DFT results

DFT (PBEsol) predicts that Sc substituting for Zr in HfZrIr4Zn2 (space group P4/mmm) (1 in 4) has a substitutional energy of -0.1 eV.

DFT (PBEsol) gives a chlorine dopant on a sulfur site (site 5 of 6) in ZnHg3Cd2S6 (space group No. 156) (1/24 substitution) a substitutional energy of 0.1 eV.

DFT (r2SCAN) predicts that an arsenic dopant on a sulfur site in GaBiO2S (space group No. 99) (1/6 substitution) has a substitutional energy of 2.6 eV.

DFT (r2SCAN) predicts that a cobalt dopant on a silver site (next to 4 Ag, 5 Al and 4 Cu) in Al3CuAg3 (space group No. 107) (1/15 substitution) has a substitutional energy of -0.2 eV.